Simulation summary

rhombohedral Zn2AgMg4Sr [R-3m, #166]; rVV10 (remark: doubtful: it includes the strain energy of another functional's geometry); enthalpy of formation -0.11 eV per atom
cubic copper aluminate [Fd-3m, #227]; MACE-MPA-0 (machine-learned potential); enthalpy of formation -2.41 eV per atom; vs experimental value: formation enthalpy = -1823 kJ/mol (298 K)
orthorhombic NiHf2C [Cmcm, #63]; r2SCAN; enthalpy of formation -0.78 eV per atom
monoclinic SnGe2SSe5 [Cm, #8]; rev-vdW-DF2; enthalpy of formation -0.21 eV per atom
rhombohedral Ni4Pd2Co [R3m, #160]; r2SCAN; enthalpy of formation 0.08 eV per atom
rhombohedral Y3SbO6 [R-3, #148]; SevenNet-0 (machine-learned potential); enthalpy of formation -2.91 eV per atom
hexagonal ZnCr4C2P [P-6m2, #187]; r2SCAN (remark: doubtful: it includes the strain energy of another functional's geometry); enthalpy of formation 0.01 eV per atom
ThPt2 [I4/mmm]; HSE06 (remark: doubtful: it includes the strain energy of another functional's geometry); enthalpy of formation -1.41 eV per atom
tetragonal ZnRhSr [P4/nmm, #129]; AM05 (remark: doubtful: it includes the strain energy of another functional's geometry); enthalpy of formation -0.29 eV per atom
tetragonal Ta2HfGe2 [P4/mbm, #127]; r2SCAN+SOC (remark: doubtful: it includes the strain energy of another functional's geometry); enthalpy of formation -0.47 eV per atom
SrCaIr3Rh [R3m]; PET-MAD-S 1.6 (machine-learned potential); enthalpy of formation -0.41 eV per atom
hexagonal LaCmCl6 [P-6, #174]; r2SCAN; enthalpy of formation -2.66 eV per atom